DFT (PBEsol) predicts that a substitutional Cr impurity at the Ru site in LaRuSbO6 in P312, trigonal (on 1 of 6 sublattice sites) (remark: doubtful: the moment doesn't fit the electron count, so bands are partly filled on this k-mesh) has a net spin moment of the cell of 13.36 μB and a largest spin moment on one atom of 2.237 μB.